{"compound": "Ba3Mn2WO9", "space_group": "P-3m1, No. 164", "system": "neutral manganese monovacancy, 30-atom cell, chemical potentials of the pure elements", "method": "DFT-r2SCAN", "remark": "doubtful", "ΔE_f [eV]": 4.82}